Calculated properties

- Ca2Au3P [Pmm2]: r²SCAN mean interband ε2 from 800 to 2500 nm 13
- niobium indium carbide MAX phase: r²SCAN mean interband ε2 from 800 to 2500 nm 25